Calculated properties

## amorphous phase of In-Ga-Zn-O with 1:4:1 cation stoichiometry, O atom (bonded to 1 In and 2 Ga; 2.90 Å from the defect) at an O vacancy (charge +2; the missing O was bonded to 3 Ga; nearest metals Ga at 1.6 Å, Ga at 2.3 Å, Ga at 3.0 Å, Ga at 3.2 Å and Ga at 3.3 Å)
r2SCAN results
remark: such values missed their lab check; a learned potential made the glass; includes a lasting rearrangement of the glass
¹⁷O C_Q: 4.70 MHz
quadrupole asymmetry parameter η: 0.34

## non-crystalline Ga-Zn oxide of metal composition Ga:Zn = 1:1, O atom (bonded to 2 Ga and 1 Zn; 3.23 Å from the defect) at an O vacancy (charge 0; the missing O was bonded to 2 Ga and 1 Zn; nearest metals Zn at 1.5 Å, Ga at 1.6 Å, Ga at 2.5 Å, Zn at 3.0 Å and Ga at 3.3 Å)
r2SCAN results
remark: such values missed their lab check; a learned potential made the glass
¹⁷O C_Q: 5.90 MHz
quadrupole asymmetry parameter η: 0.23

## a-InGaZnO4 (cooling rate 3 K/ps), O atom (bonded to 2 In and 1 Ga at 1.91 to 2.15 Å), sample 6, generated by quenching, no defect introduced
LAK on r²SCAN geometries results
remark: such values missed their lab check; a learned potential made the glass
¹⁷O C_Q: 3.62 MHz

## non-crystalline In-Ga oxide of metal composition In:Ga = 2:1, O atom (bonded to 2 In and 1 Ga; 3.38 Å from the defect) at an O vacancy with one H 2.8 Å away (charge -1; as H on metal; the missing O was bonded to 2 In and 2 Ga; the metals nearest to the vacant site are In at 1.8 Å, Ga at 1.9 Å, In at 2.2 Å, Ga at 2.5 Å and Ga at 3.6 Å)
LAK on r²SCAN geometries results
remark: such values missed their lab check; a learned potential made the glass; metals trap two of the electrons, and in HSE06 such forms are almost never as stable as charge +1; includes a lasting rearrangement of the glass
¹⁷O C_Q: 4.23 MHz

## non-crystalline In-Zn oxide of metal composition In:Zn = 5:1, O atom (bonded to 3 In; 3.15 Å from the defect) at an O vacancy (charge +2; the missing O was bonded to 3 In; nearest metals In at 2.3 Å, In at 2.5 Å, In at 3.2 Å, In at 3.6 Å and In at 3.7 Å)
r2SCAN results
remark: such values missed their lab check; a learned potential made the glass; includes a lasting rearrangement of the glass
¹⁷O C_Q: 5.09 MHz
quadrupole asymmetry parameter η: 0.36

## amorphous phase of In-Ga-Zn-O with 1:1:2 cation stoichiometry, O atom (bonded to 1 Ga and 2 Zn; 3.20 Å from the defect) at interstitial H (charge -1; as a hydroxyl; nearest metals Zn at 2.5 Å, Zn at 2.6 Å, Zn at 2.6 Å, Zn at 2.6 Å and In at 2.7 Å)
LAK on r²SCAN geometries results
remark: such values missed their lab check; a learned potential made the glass; it may ionize in a larger cell; metals trap two of the electrons, and in HSE06 such forms are almost never as stable as charge +1; includes a lasting rearrangement of the glass
¹⁷O C_Q: -3.89 MHz

## amorphous In-Ga oxide (In:Ga = 1:2), O atom (bonded to 1 In and 2 Ga; 3.15 Å from the defect) at interstitial H (charge -1; as H on metal; nearest metals Ga at 1.6 Å, Ga at 1.8 Å, Ga at 2.9 Å, Ga at 3.1 Å and In at 3.2 Å)
HSE06 on r²SCAN geometries results
remark: such values missed their lab check; a learned potential made the glass; usually not the lowest form at this charge; includes a lasting rearrangement of the glass
¹⁷O C_Q: 6.48 MHz

## amorphous phase of In-Ga-Zn-O with 2:3:1 cation stoichiometry, O atom (bonded to 3 In; 3.58 Å from the defect) at an O vacancy holding one H (charge -1; as H on metal; the missing O was bonded to 2 In and 1 Ga; nearest metals In at 1.6 Å, Ga at 2.4 Å, In at 2.4 Å, Ga at 2.8 Å and Zn at 3.1 Å)
HSE06 on r²SCAN geometries results
remark: such values missed their lab check; a learned potential made the glass; metals trap two of the electrons, and in HSE06 such forms are almost never as stable as charge +1
¹⁷O C_Q: 6.02 MHz